Calculated properties

[PBEsol+U+D3(BJ)] Bi1 Mg2 O6 Sb1 (R-3) (remark: without LO-TO splitting): highest optical phonon frequency at Γ = 688 cm^-1